Simulation summary

According to r2SCAN, a neutral barium vacancy (next to 4 Ba and 4 Sr) in Ba₃Sr (Cmcm) (simulation box of 32 atoms) has an electronic density of states near the Fermi level (within about 0.4 eV) of 1.502 states/eV per atom.